Ti5RhPd4 (P4/mmm, tetragonal) by r2SCAN-L (remark: doubtful: it includes the strain energy of another functional's geometry) → E_form -0.51 eV/atom
La4AlInO (I4mm) by r2SCAN → E_form -1.16 eV/atom
Y4TeSSe4 (Cm, monoclinic) by mBEEF → E_form -2.08 eV/atom
HgGeO3 (R-3c, rhombohedral) by PBEsol → E_form -1.09 eV/atom
PtAu5Ag4 (P4/mmm, tetragonal) by PBEsol → E_form -0.04 eV/atom
InGa3PAs3 (R3m) by r2SCAN → E_form -0.41 eV/atom
SnGeSe2S (P21) by rev-vdW-DF2 → E_form -0.38 eV/atom
In5Ga3Se6S2 (P3m1, trigonal) by PBEsol+D3 (remark: doubtful: it includes the strain energy of another functional's geometry) → E_form -0.55 eV/atom
PdAu4In (C2/m, monoclinic) by r2SCAN → E_form -0.19 eV/atom
HfCo4Ge6 (I-42m, tetragonal) by PET-OMat-S (machine-learned potential) → E_form -0.28 eV/atom
CsHg2GaTe4 (I222) by r2SCAN → E_form -0.54 eV/atom
TaV2Ga (P4/mmm, tetragonal) by r2SCAN+SOC → E_form -0.18 eV/atom
GeSi5 (P21/m, monoclinic) by r2SCAN → E_form 0.01 eV/atom
Rb2TeCl6 (I4/m) by PET-MAD-S 1.6+D3(BJ) (machine-learned potential) → E_form -1.57 eV/atom [expt.: Rb2TeCl6 (Fm-3m): formation enthalpy = -1237 kJ/mol (single crystal, 298 K)]
InScO3 (R3m, rhombohedral) by r2SCAN → E_form -2.78 eV/atom
SnGe (P21, monoclinic) by PBEsol+D3(BJ) (remark: doubtful: it includes the strain energy of another functional's geometry) → E_form 0.06 eV/atom